Relaxed structures from a DFT study of Sc on Si's site at the Si core of the basal 90° Shockley partial in SiC (P63mc)

They can include metastable forms and reference structures, such as a clean host or a free molecule. Learned potentials proposed many of the starting structures, and made any amorphous part.

The defect in the dipole's cell (C448ScSi447, charge -1), relaxed in r2SCAN:
896
Lattice="19.5304 -20.1947 -1.4829 17.7455 20.1947 1.5496 0 0 12.3107" pbc="T T T"
C 7.011 -2.98 -0.084
Si 5.333 -2.254 -0.101
C 19.104 -17.969 -0.02
Si 20.902 -17.346 -0.026
C 20.986 -15.452 -0.004
C 15.69 -15.421 0.002
Si 17.464 -14.801 0.003
Si 22.778 -14.827 -0.001
C 17.502 -12.907 0.019
C 22.816 -12.923 0.023
Si 15.739 -12.272 0.021
Si 21.042 -12.287 0.022
Si 26.39 -12.314 0.044
C 10.43 -10.414 0.027
C 15.737 -10.393 0.036
C 21.052 -10.393 0.038
C 26.399 -10.398 0.049
Si 13.963 -9.777 0.036
Si 19.272 -9.759 0.04
Si 24.618 -9.749 0.045
C 8.647 -7.952 0.005
Si 10.419 -7.357 0.038
C 31.807 -5.31 0.039
Si 6.934 -4.854 -0.032
Si 28.168 -4.573 0.038
C 33.722 -2.802 0.012
C 28.151 -2.603 0.014
Si 31.945 -2.142 0.008
C 25.695 -0.316 0.048
C 13.94 -7.898 0.051
C 19.248 -7.864 0.056
C 24.613 -7.835 0.056
C 29.971 -7.823 0.053
Si 15.695 -7.257 0.058
Si 21.02 -7.23 0.058
Si 26.396 -7.179 0.057
C 10.411 -5.508 0.061
C 15.642 -5.373 0.08
C 20.964 -5.34 0.073
C 26.376 -5.264 0.063
Si 12.137 -4.818 0.082
Si 17.391 -4.726 0.081
Si 22.735 -4.693 0.075
C 12.082 -2.933 0.128
C 17.274 -2.834 0.1
C 22.615 -2.801 0.09
Si 15.48 -2.217 0.115
Si 20.79 -2.184 0.093
Si 26.16 -2.095 0.064
C 15.251 -0.333 0.141
C 20.563 -0.302 0.104
Si 18.766 0.322 0.107
Si 24.013 0.354 0.116
Si 10.319 -2.408 0.154
Si 13.427 0.279 0.191
C 9.896 -0.574 0.451
C 8.309 -0.559 1.101
Si 7.889 -2.392 1.441
C 2.933 -0.319 1.421
Si 4.76 0.292 1.37
C 4.94 2.183 1.433
Si 6.779 2.768 1.439
Si 18.246 -17.332 1.522
C 23.659 -15.472 1.534
C 18.332 -15.44 1.538
Si 14.842 -14.767 1.547
Si 20.112 -14.812 1.538
Si 7.766 -7.352 1.538
C 7.779 -5.495 1.521
C 4.437 -2.876 1.45
Si 2.713 -2.214 1.457
Si 34.664 -2.182 1.543
Si 29.161 -2.051 1.549
C 34.875 -0.289 1.517
C 29.42 -0.148 1.467
Si 36.68 0.334 1.518
Si 31.32 0.414 1.513
C 31.572 2.289 1.535
Si 33.354 2.883 1.538
C 6.822 4.676 1.494
Si 10.429 10.441 1.543
C 15.8 12.311 1.534
C 21.1 12.282 1.534
Si 17.584 12.932 1.53
Si 22.872 12.885 1.535
Si 12.239 12.98 1.533
C 17.644 14.825 1.512
C 22.908 14.763 1.512
Si 14.092 15.492 1.513
Si 19.434 15.452 1.505
C 19.554 17.349 1.476
Si 17.81 17.996 1.482
C 14.864 -12.885 1.559
C 20.153 -12.913 1.558
C 25.489 -12.946 1.576
Si 13.095 -12.267 1.561
Si 18.385 -12.281 1.56
Si 23.713 -12.295 1.567
C 13.09 -10.401 1.572
C 18.389 -10.393 1.576
C 23.725 -10.392 1.58
Si 11.313 -9.806 1.569
Si 16.614 -9.762 1.578
Si 21.941 -9.755 1.581
Si 27.291 -9.746 1.591
C 11.301 -7.943 1.577
C 16.587 -7.873 1.595
C 21.925 -7.854 1.595
C 27.294 -7.821 1.594
Si 13.053 -7.297 1.592
Si 18.351 -7.241 1.598
Si 23.703 -7.212 1.597
Si 29.076 -7.167 1.59
C 13.017 -5.423 1.617
C 18.292 -5.354 1.616
C 23.659 -5.318 1.611
C 29.084 -5.232 1.582
Si 9.541 -4.918 1.601
Si 14.751 -4.751 1.623
Si 20.053 -4.712 1.617
Si 25.438 -4.651 1.612
Si 30.911 -4.648 1.574
C 19.931 -2.821 1.632
C 25.335 -2.764 1.634
C 30.974 -2.737 1.555
Si 18.125 -2.2 1.639
Si 23.479 -2.152 1.634
Si 21.414 0.336 1.647
C 10.51 2.085 1.646
C 15.937 2.203 1.64
C 21.248 2.229 1.622
C 26.454 2.444 1.595
Si 12.304 2.77 1.642
Si 17.702 2.837 1.626
Si 22.996 2.866 1.618
Si 28.171 3.027 1.557
C 12.237 4.673 1.6
C 17.615 4.727 1.6
C 22.924 4.757 1.595
C 28.197 4.88 1.56
Si 8.628 5.288 1.559
Si 14.022 5.332 1.597
Si 19.383 5.363 1.595
Si 24.672 5.421 1.588
Si 29.957 5.459 1.559
C 8.637 7.219 1.553
C 13.992 7.24 1.574
C 19.34 7.257 1.576
C 24.645 7.298 1.575
C 29.961 7.329 1.569
Si 12.205 7.866 1.567
Si 17.56 7.879 1.573
Si 22.872 7.889 1.573
Si 28.182 7.92 1.57
C 12.206 9.779 1.55
C 17.55 9.771 1.555
C 22.857 9.764 1.56
Si 15.777 10.408 1.551
Si 21.09 10.394 1.553
Si 26.397 10.378 1.565
C 9.556 -3.087 1.665
C 14.649 -2.858 1.652
Si 12.866 -2.259 1.676
C 17.914 -0.315 1.65
C 23.197 -0.281 1.662
Si 16.105 0.309 1.67
Sc 26.891 0.358 1.677
C 12.575 -0.376 1.758
Si 10.705 0.186 1.889
Si 7.492 0.207 2.748
C 5.62 -0.36 2.88
Si 6.934 -4.854 3.045
C 7.011 -2.98 2.993
Si 5.333 -2.254 2.977
C 32.223 -0.254 3.026
Si 2.074 0.321 2.968
Si 34.028 0.353 3.048
C 7.686 2.105 2.968
C 2.243 2.213 2.99
Si 4.057 2.826 2.981
Si 5.932 5.332 3.034
C 20.289 14.807 3.048
Si 22.07 15.421 3.043
Si 16.776 15.467 3.047
C 16.892 17.365 3.025
C 19.108 -17.968 3.057
Si 20.904 -17.345 3.052
C 20.987 -15.451 3.073
C 15.7 -15.417 3.082
Si 17.469 -14.798 3.082
Si 22.778 -14.827 3.077
C 17.504 -12.904 3.097
C 22.816 -12.922 3.1
Si 15.741 -12.271 3.1
Si 21.043 -12.286 3.1
Si 26.39 -12.314 3.122
C 10.429 -10.413 3.105
C 15.738 -10.392 3.114
C 21.052 -10.392 3.116
C 26.399 -10.398 3.126
Si 13.964 -9.776 3.115
Si 19.272 -9.759 3.118
Si 24.619 -9.748 3.123
C 8.647 -7.951 3.083
C 13.941 -7.897 3.129
C 19.248 -7.863 3.134
C 24.614 -7.834 3.134
C 29.972 -7.824 3.129
Si 10.419 -7.357 3.115
Si 15.696 -7.257 3.136
Si 21.021 -7.23 3.136
Si 26.398 -7.178 3.136
C 10.411 -5.507 3.139
C 26.38 -5.262 3.147
C 31.81 -5.313 3.11
Si 28.173 -4.571 3.126
C 33.732 -2.807 3.086
C 28.163 -2.599 3.118
Si 31.959 -2.142 3.084
C 34.207 2.243 3.071
C 29.038 2.435 3.103
Si 9.545 2.693 3.137
Si 25.597 2.94 3.133
Si 30.782 2.966 3.089
C 9.529 4.627 3.116
C 14.936 4.711 3.141
C 20.277 4.737 3.137
C 25.55 4.826 3.131
C 30.827 4.836 3.097
Si 11.321 5.297 3.129
Si 16.712 5.353 3.135
Si 22.037 5.376 3.131
Si 27.302 5.463 3.104
C 11.311 7.221 3.108
C 16.671 7.252 3.114
C 21.997 7.265 3.115
C 27.298 7.328 3.108
Si 9.531 7.867 3.093
Si 14.886 7.873 3.11
Si 20.222 7.88 3.112
Si 25.521 7.908 3.112
C 9.537 9.789 3.082
C 14.882 9.773 3.092
C 20.208 9.766 3.095
C 25.511 9.772 3.105
Si 13.105 10.419 3.087
Si 18.439 10.403 3.09
Si 23.738 10.383 3.096
C 13.126 12.33 3.072
C 18.458 12.299 3.072
C 23.739 12.258 3.079
Si 14.919 12.947 3.069
Si 20.234 12.917 3.069
C 14.974 14.845 3.053
C 15.642 -5.373 3.158
C 20.965 -5.341 3.152
Si 12.137 -4.818 3.16
Si 17.391 -4.726 3.159
Si 22.736 -4.693 3.155
C 12.082 -2.933 3.205
C 17.274 -2.834 3.177
C 22.615 -2.802 3.173
Si 10.319 -2.408 3.232
Si 15.48 -2.218 3.192
Si 20.792 -2.185 3.173
Si 26.181 -2.084 3.199
C 15.251 -0.333 3.219
C 20.566 -0.304 3.185
Si 18.768 0.322 3.186
Si 24.07 0.355 3.2
Si 28.899 0.584 3.217
C 13.244 2.172 3.193
C 18.604 2.215 3.167
C 23.876 2.254 3.157
Si 15.02 2.818 3.174
Si 20.361 2.848 3.158
Si 13.427 0.279 3.269
C 25.786 -0.29 3.36
C 9.895 -0.574 3.529
C 8.308 -0.559 4.178
Si 4.759 0.292 4.447
C 4.437 -2.876 4.528
Si 7.889 -2.392 4.519
Si 2.713 -2.214 4.534
C 2.932 -0.318 4.498
C 4.94 2.183 4.511
Si 6.779 2.768 4.517
C 18.008 19.892 4.535
Si 18.255 -17.33 4.602
C 23.66 -15.472 4.612
C 18.336 -15.438 4.617
Si 14.839 -14.771 4.622
Si 20.115 -14.811 4.617
C 14.862 -12.888 4.636
C 20.154 -12.912 4.636
Si 13.094 -12.268 4.638
Si 18.386 -12.281 4.639
Si 23.714 -12.295 4.644
Si 11.313 -9.806 4.646
Si 7.766 -7.352 4.615
C 7.778 -5.495 4.599
C 31.013 -2.766 4.634
Si 34.671 -2.184 4.62
Si 29.225 -2.047 4.635
C 34.884 -0.289 4.591
C 29.761 -0.214 4.603
Si 36.686 0.334 4.593
Si 31.482 0.39 4.605
C 31.61 2.285 4.618
Si 33.374 2.889 4.619
Si 28.169 3.035 4.644
C 6.822 4.676 4.572
C 28.184 4.884 4.642
Si 8.628 5.288 4.637
Si 29.953 5.459 4.638
C 8.637 7.219 4.631
C 29.958 7.329 4.648
Si 12.205 7.866 4.644
Si 28.18 7.921 4.648
C 12.207 9.779 4.627
C 17.551 9.771 4.632
C 22.856 9.765 4.637
Si 10.429 10.441 4.62
Si 15.777 10.408 4.628
Si 21.09 10.394 4.631
Si 26.397 10.379 4.643
C 15.8 12.311 4.61
C 21.099 12.283 4.612
Si 17.584 12.932 4.607
Si 22.871 12.885 4.612
Si 12.24 12.978 4.607
C 17.644 14.825 4.588
C 22.908 14.763 4.59
Si 14.095 15.489 4.589
Si 19.434 15.452 4.582
C 19.554 17.349 4.552
Si 17.81 17.996 4.558
C 25.49 -12.946 4.653
C 13.09 -10.401 4.65
C 18.389 -10.392 4.654
C 23.725 -10.391 4.658
Si 16.614 -9.762 4.657
Si 21.941 -9.755 4.658
Si 27.291 -9.747 4.668
C 11.301 -7.943 4.655
C 16.587 -7.873 4.673
C 21.925 -7.855 4.673
C 27.296 -7.822 4.672
Si 13.053 -7.297 4.67
Si 18.351 -7.241 4.676
Si 23.704 -7.213 4.675
Si 29.079 -7.168 4.668
C 13.017 -5.423 4.694
C 18.292 -5.355 4.693
C 23.659 -5.321 4.689
C 29.094 -5.237 4.661
Si 9.541 -4.918 4.679
Si 14.751 -4.751 4.701
Si 20.052 -4.712 4.694
Si 25.44 -4.658 4.699
Si 30.927 -4.66 4.652
C 9.556 -3.087 4.742
C 14.648 -2.858 4.729
C 19.929 -2.822 4.71
C 25.338 -2.78 4.732
Si 18.124 -2.2 4.716
Si 23.486 -2.151 4.714
C 17.914 -0.316 4.728
C 23.206 -0.277 4.739
Si 16.105 0.309 4.747
Si 21.421 0.336 4.723
C 10.51 2.085 4.723
C 15.937 2.203 4.717
C 21.251 2.229 4.699
C 26.448 2.378 4.688
Si 12.304 2.77 4.72
Si 17.703 2.836 4.703
Si 22.999 2.867 4.689
C 12.237 4.673 4.677
C 17.615 4.726 4.678
C 22.924 4.757 4.672
Si 14.022 5.332 4.674
Si 19.382 5.363 4.672
Si 24.67 5.423 4.662
C 13.992 7.24 4.652
C 19.34 7.257 4.653
C 24.644 7.299 4.653
Si 17.56 7.879 4.65
Si 22.872 7.89 4.651
Si 12.866 -2.259 4.753
C 12.574 -0.376 4.835
Si 26.698 0.508 4.785
Si 10.704 0.186 4.966
Si 7.491 0.207 5.826
C 5.619 -0.36 5.957
Si 2.074 0.321 6.047
Si 28.852 0.54 6.039
C 7.686 2.105 6.046
C 19.112 -17.969 6.139
Si 20.906 -17.345 6.131
Si 6.934 -4.854 6.123
C 7.01 -2.98 6.071
Si 5.332 -2.254 6.054
C 32.303 -0.265 6.135
Si 34.07 0.35 6.145
C 2.244 2.213 6.068
Si 4.057 2.826 6.059
Si 5.932 5.332 6.112
C 13.126 12.33 6.149
C 18.457 12.299 6.149
Si 14.919 12.946 6.146
Si 20.234 12.917 6.147
C 14.976 14.841 6.129
C 20.289 14.807 6.125
Si 22.07 15.421 6.12
Si 16.778 15.466 6.124
C 16.897 17.364 6.102
C 20.989 -15.451 6.152
C 15.697 -15.42 6.158
Si 17.468 -14.799 6.159
Si 22.779 -14.827 6.155
C 17.503 -12.905 6.175
C 22.817 -12.922 6.178
Si 15.739 -12.273 6.177
Si 21.044 -12.286 6.178
Si 26.39 -12.315 6.199
C 10.429 -10.413 6.182
C 15.737 -10.394 6.192
C 21.052 -10.392 6.194
C 26.4 -10.399 6.204
Si 13.963 -9.777 6.192
Si 19.273 -9.759 6.196
Si 24.619 -9.748 6.201
C 8.647 -7.951 6.16
C 13.94 -7.898 6.207
C 19.248 -7.863 6.212
C 24.615 -7.834 6.212
C 29.974 -7.826 6.207
Si 10.419 -7.357 6.193
Si 15.695 -7.257 6.214
Si 21.021 -7.23 6.214
Si 26.401 -7.18 6.215
C 10.411 -5.507 6.216
C 15.642 -5.374 6.235
C 20.964 -5.341 6.229
C 26.387 -5.266 6.225
C 31.817 -5.32 6.192
Si 12.137 -4.818 6.237
Si 17.39 -4.726 6.236
Si 22.735 -4.692 6.231
Si 28.181 -4.572 6.199
C 22.614 -2.801 6.249
C 33.749 -2.816 6.167
C 28.18 -2.601 6.181
Si 20.791 -2.186 6.25
Si 31.984 -2.148 6.164
C 18.605 2.215 6.244
C 34.223 2.243 6.154
C 23.872 2.255 6.235
C 29.03 2.408 6.16
Si 9.545 2.693 6.215
Si 20.361 2.848 6.234
Si 30.778 2.95 6.159
Si 25.582 2.952 6.217
C 9.529 4.627 6.194
C 14.935 4.711 6.218
C 20.276 4.737 6.214
C 25.55 4.826 6.203
C 30.823 4.826 6.171
Si 11.322 5.297 6.207
Si 16.711 5.353 6.212
Si 22.035 5.376 6.207
Si 27.3 5.47 6.181
C 11.311 7.221 6.185
C 16.671 7.252 6.192
C 21.996 7.266 6.192
C 27.295 7.332 6.186
Si 9.532 7.866 6.17
Si 14.886 7.873 6.188
Si 20.222 7.881 6.189
Si 25.519 7.911 6.188
C 9.538 9.788 6.159
C 14.882 9.773 6.169
C 20.207 9.767 6.173
C 25.511 9.774 6.182
Si 13.105 10.418 6.164
Si 18.439 10.403 6.168
Si 23.738 10.384 6.174
C 23.738 12.259 6.156
C 12.082 -2.933 6.283
C 17.272 -2.835 6.254
Si 10.319 -2.407 6.31
Si 15.479 -2.218 6.269
Si 26.217 -2.063 6.251
C 15.249 -0.333 6.295
C 20.569 -0.304 6.261
C 25.858 -0.219 6.339
Si 13.426 0.279 6.346
Si 18.768 0.322 6.263
Si 24.063 0.358 6.276
C 13.244 2.172 6.27
Si 15.02 2.818 6.252
C 9.895 -0.574 6.606
C 8.308 -0.559 7.256
Si 4.758 0.292 7.526
C 4.437 -2.876 7.606
Si 7.889 -2.392 7.597
Si 2.712 -2.214 7.613
C 2.93 -0.318 7.577
C 29.69 -0.199 7.571
Si 31.448 0.385 7.646
C 4.939 2.183 7.589
Si 6.779 2.768 7.595
C 6.822 4.676 7.649
C 19.556 17.349 7.631
Si 17.812 17.996 7.636
C 18.009 19.892 7.615
Si 18.25 -17.332 7.68
C 23.659 -15.472 7.69
C 18.333 -15.44 7.694
Si 14.835 -14.775 7.698
Si 20.113 -14.812 7.694
C 14.859 -12.891 7.713
C 20.153 -12.913 7.713
C 25.49 -12.946 7.731
Si 13.092 -12.27 7.715
Si 18.385 -12.282 7.716
Si 23.714 -12.295 7.722
C 13.089 -10.403 7.727
C 18.389 -10.393 7.732
C 23.725 -10.392 7.736
Si 11.313 -9.806 7.724
Si 16.614 -9.763 7.734
Si 21.942 -9.755 7.736
Si 27.292 -9.749 7.746
C 11.301 -7.944 7.733
C 27.298 -7.826 7.75
Si 7.766 -7.352 7.693
Si 13.053 -7.297 7.748
Si 29.08 -7.17 7.745
C 7.778 -5.495 7.676
C 29.096 -5.239 7.737
Si 30.927 -4.66 7.728
C 31.012 -2.762 7.708
Si 34.677 -2.185 7.702
Si 29.221 -2.045 7.689
C 34.903 -0.292 7.687
Si 36.694 0.334 7.681
C 31.603 2.278 7.689
Si 33.37 2.885 7.693
Si 28.17 3.025 7.697
C 22.922 4.758 7.749
C 28.182 4.876 7.711
Si 8.628 5.288 7.715
Si 19.382 5.363 7.749
Si 24.667 5.424 7.738
Si 29.95 5.454 7.71
C 8.637 7.219 7.708
C 13.993 7.24 7.73
C 19.339 7.258 7.73
C 24.643 7.299 7.729
C 29.956 7.325 7.724
Si 12.205 7.865 7.722
Si 17.56 7.879 7.728
Si 22.87 7.89 7.728
Si 28.18 7.922 7.725
C 12.207 9.779 7.705
C 17.55 9.771 7.71
C 22.856 9.765 7.715
Si 10.43 10.439 7.698
Si 15.777 10.408 7.705
Si 21.089 10.395 7.709
Si 26.397 10.38 7.72
C 15.799 12.31 7.688
C 21.099 12.283 7.69
Si 17.584 12.931 7.685
Si 22.871 12.886 7.69
Si 12.242 12.975 7.687
C 17.644 14.824 7.666
C 22.907 14.763 7.668
Si 14.102 15.484 7.668
Si 19.435 15.451 7.66
C 16.587 -7.874 7.75
C 21.926 -7.853 7.75
Si 18.35 -7.241 7.753
Si 23.706 -7.21 7.752
C 13.017 -5.423 7.772
C 18.291 -5.355 7.771
C 23.663 -5.314 7.765
Si 9.541 -4.918 7.756
Si 14.75 -4.751 7.779
Si 20.051 -4.713 7.771
Si 25.445 -4.646 7.766
C 9.556 -3.087 7.82
C 14.649 -2.858 7.808
C 19.926 -2.822 7.785
C 25.35 -2.751 7.786
Si 12.866 -2.259 7.831
Si 18.122 -2.2 7.793
Si 23.486 -2.156 7.787
C 17.909 -0.316 7.802
C 23.219 -0.28 7.813
Si 16.102 0.309 7.823
Si 21.42 0.336 7.798
C 10.51 2.085 7.801
C 15.936 2.203 7.794
C 21.249 2.229 7.776
C 26.437 2.39 7.765
Si 12.304 2.77 7.797
Si 17.702 2.837 7.779
Si 22.993 2.87 7.768
C 12.237 4.673 7.755
C 17.614 4.727 7.755
Si 14.022 5.332 7.752
C 12.574 -0.376 7.913
Si 26.651 0.535 7.914
Si 10.705 0.186 8.044
Si 7.492 0.207 8.904
C 5.62 -0.36 9.035
Si 28.832 0.549 9.015
C 7.011 -2.98 9.149
Si 5.333 -2.254 9.132
Si 2.074 0.321 9.129
C 7.686 2.105 9.124
C 2.244 2.213 9.148
Si 4.057 2.826 9.138
C 19.104 -17.969 9.217
Si 20.902 -17.346 9.209
C 20.986 -15.452 9.23
C 15.693 -15.422 9.234
Si 17.464 -14.801 9.235
Si 22.778 -14.827 9.233
C 8.647 -7.952 9.238
Si 6.934 -4.854 9.201
C 33.74 -2.812 9.244
C 28.17 -2.605 9.247
Si 31.971 -2.148 9.239
C 32.257 -0.263 9.2
Si 34.045 0.35 9.218
C 34.214 2.241 9.23
C 29.011 2.399 9.222
Si 30.769 2.945 9.226
C 30.816 4.82 9.245
Si 5.932 5.332 9.19
Si 9.532 7.866 9.248
C 9.538 9.787 9.237
C 14.883 9.773 9.248
Si 13.106 10.417 9.242
Si 18.439 10.403 9.246
C 13.127 12.328 9.229
C 18.457 12.3 9.227
C 23.738 12.259 9.234
Si 14.92 12.945 9.225
Si 20.234 12.917 9.225
C 14.978 14.84 9.21
C 20.288 14.807 9.203
Si 22.069 15.421 9.198
Si 16.779 15.465 9.203
C 16.901 17.362 9.183
C 17.502 -12.907 9.252
C 22.816 -12.923 9.256
Si 15.738 -12.274 9.254
Si 21.043 -12.287 9.255
Si 26.39 -12.315 9.277
C 10.429 -10.414 9.26
C 15.737 -10.394 9.269
C 21.052 -10.393 9.271
C 26.399 -10.399 9.282
Si 13.963 -9.777 9.269
Si 19.272 -9.759 9.274
Si 24.619 -9.749 9.278
C 13.94 -7.898 9.284
C 19.248 -7.864 9.289
C 24.615 -7.835 9.289
C 29.973 -7.826 9.286
Si 10.419 -7.357 9.271
Si 15.695 -7.257 9.292
Si 21.02 -7.231 9.291
Si 26.4 -7.182 9.288
C 10.411 -5.507 9.294
C 15.642 -5.374 9.313
C 20.963 -5.341 9.306
C 26.385 -5.269 9.293
C 31.814 -5.317 9.271
Si 12.137 -4.818 9.315
Si 17.39 -4.726 9.314
Si 22.734 -4.693 9.307
Si 28.178 -4.575 9.271
C 17.273 -2.834 9.333
C 22.61 -2.803 9.32
Si 15.479 -2.217 9.347
Si 20.787 -2.186 9.323
Si 26.215 -2.075 9.323
C 20.557 -0.304 9.329
Si 18.762 0.322 9.335
C 13.244 2.172 9.348
C 18.602 2.216 9.32
C 23.865 2.258 9.313
Si 9.545 2.693 9.293
Si 15.02 2.818 9.329
Si 20.358 2.85 9.312
Si 25.571 2.963 9.3
C 9.529 4.627 9.272
C 14.936 4.711 9.296
C 20.275 4.738 9.29
C 25.546 4.831 9.278
Si 11.322 5.297 9.285
Si 16.712 5.353 9.29
Si 22.034 5.377 9.285
Si 27.3 5.467 9.255
C 11.312 7.22 9.263
C 16.672 7.252 9.27
C 21.996 7.266 9.269
C 27.295 7.33 9.262
Si 14.886 7.873 9.266
Si 20.221 7.881 9.267
Si 25.519 7.911 9.265
C 20.207 9.767 9.25
C 25.511 9.774 9.259
Si 23.738 10.384 9.251
C 12.082 -2.933 9.361
Si 10.319 -2.408 9.387
C 15.25 -0.333 9.373
C 25.844 -0.221 9.415
Si 13.426 0.279 9.424
Si 24.04 0.364 9.366
C 9.895 -0.574 9.684
C 8.308 -0.559 10.334
C 29.613 -0.196 10.609
Si 4.76 0.292 10.604
C 4.437 -2.876 10.684
Si 7.889 -2.392 10.674
Si 2.714 -2.214 10.691
C 2.934 -0.319 10.656
Si 31.403 0.39 10.711
C 4.94 2.183 10.667
Si 6.779 2.768 10.672
C 6.822 4.676 10.727
C 17.644 14.825 10.746
C 22.908 14.763 10.746
Si 14.099 15.486 10.746
Si 19.435 15.451 10.738
C 19.555 17.349 10.71
Si 17.811 17.996 10.717
C 18.009 19.892 10.702
Si 18.241 -17.333 10.757
C 23.659 -15.472 10.767
C 18.329 -15.441 10.771
Si 14.835 -14.773 10.775
Si 20.111 -14.813 10.772
C 14.86 -12.89 10.791
C 20.152 -12.914 10.791
C 25.489 -12.947 10.809
Si 13.093 -12.269 10.792
Si 18.384 -12.282 10.793
Si 23.713 -12.296 10.8
C 13.089 -10.402 10.804
C 18.389 -10.393 10.809
C 23.725 -10.392 10.813
Si 11.313 -9.807 10.802
Si 16.614 -9.763 10.811
Si 21.941 -9.756 10.814
Si 27.291 -9.747 10.824
C 11.301 -7.944 10.81
C 16.587 -7.873 10.827
C 21.924 -7.855 10.828
C 27.295 -7.823 10.827
Si 7.766 -7.352 10.771
Si 13.053 -7.297 10.825
Si 18.351 -7.241 10.831
Si 23.702 -7.214 10.83
Si 29.077 -7.169 10.822
C 7.779 -5.495 10.754
C 13.017 -5.423 10.85
C 18.292 -5.354 10.848
C 23.656 -5.322 10.841
C 29.09 -5.237 10.814
Si 9.541 -4.918 10.834
Si 20.052 -4.712 10.849
Si 25.437 -4.664 10.832
Si 30.919 -4.657 10.805
C 25.33 -2.787 10.835
C 30.993 -2.757 10.784
Si 34.664 -2.183 10.781
Si 29.194 -2.054 10.762
C 34.869 -0.288 10.769
Si 36.678 0.334 10.76
C 31.588 2.279 10.761
C 26.423 2.387 10.84
Si 33.36 2.884 10.767
Si 28.158 3.021 10.769
C 12.237 4.673 10.833
C 17.615 4.727 10.833
C 22.921 4.761 10.826
C 28.179 4.871 10.786
Si 8.628 5.288 10.792
Si 14.022 5.332 10.83
Si 19.382 5.363 10.827
Si 24.666 5.429 10.817
Si 29.947 5.452 10.787
C 8.637 7.219 10.786
C 13.993 7.24 10.808
C 19.34 7.257 10.809
C 24.643 7.303 10.805
C 29.956 7.323 10.801
Si 12.205 7.865 10.8
Si 17.56 7.879 10.806
Si 22.87 7.891 10.805
Si 28.179 7.92 10.803
C 12.207 9.779 10.784
C 17.551 9.771 10.788
C 22.856 9.766 10.792
Si 10.43 10.439 10.776
Si 15.777 10.408 10.784
Si 21.089 10.395 10.787
Si 26.397 10.378 10.798
C 15.8 12.31 10.768
C 21.099 12.283 10.767
Si 17.584 12.932 10.764
Si 22.871 12.885 10.768
Si 12.241 12.976 10.766
Si 14.751 -4.751 10.856
C 9.556 -3.087 10.898
C 14.649 -2.858 10.885
C 19.929 -2.821 10.864
Si 12.866 -2.259 10.909
Si 18.123 -2.2 10.871
Si 23.475 -2.153 10.859
C 17.913 -0.315 10.881
C 23.17 -0.278 10.876
Si 16.104 0.309 10.902
Si 21.398 0.337 10.867
C 10.51 2.085 10.879
C 15.936 2.203 10.872
C 21.244 2.231 10.853
Si 12.304 2.77 10.875
Si 17.702 2.837 10.858
Si 22.99 2.872 10.852
C 12.575 -0.376 10.99
Si 26.564 0.53 11.022
Si 10.705 0.186 11.122
Si 7.492 0.207 11.981
C 5.621 -0.36 12.113
Si 28.807 0.579 12.07
Si 2.074 0.321 12.203
C 7.686 2.105 12.201
C 2.243 2.212 12.224
Si 4.057 2.826 12.215
C 32.177 -0.251 12.293
Si 34.006 0.353 12.303
C 34.199 2.242 12.308
C 29.013 2.411 12.294
Si 30.766 2.954 12.302
C 9.529 4.627 12.349
C 30.817 4.825 12.322
Si 5.932 5.332 12.268
Si 27.301 5.462 12.337
C 11.311 7.221 12.341
C 16.672 7.252 12.348
C 21.997 7.266 12.347
C 27.298 7.327 12.341
Si 9.532 7.866 12.326
Si 14.886 7.873 12.344
Si 20.222 7.881 12.345
Si 25.52 7.907 12.344
C 9.537 9.788 12.315
C 14.882 9.773 12.326
C 20.208 9.767 12.328
C 25.512 9.772 12.338
Si 13.105 10.419 12.321
Si 18.439 10.403 12.324
Si 23.738 10.383 12.329
C 13.126 12.331 12.308
C 18.457 12.299 12.305
C 23.739 12.258 12.312
Si 14.919 12.947 12.304
Si 20.234 12.917 12.303
C 14.974 14.844 12.289
C 20.289 14.807 12.281
Si 22.07 15.421 12.276
Si 16.776 15.467 12.282
C 16.893 17.365 12.261
C 13.244 2.172 12.426
C 18.603 2.216 12.4
C 23.865 2.257 12.389
Si 9.546 2.693 12.37
Si 15.02 2.818 12.407
Si 20.359 2.849 12.392
Si 25.58 2.963 12.394
C 14.936 4.711 12.374
C 20.276 4.737 12.37
C 25.544 4.837 12.35
Si 11.322 5.297 12.362
Si 16.712 5.353 12.368
Si 22.036 5.377 12.365
C 18.008 19.892 13.774
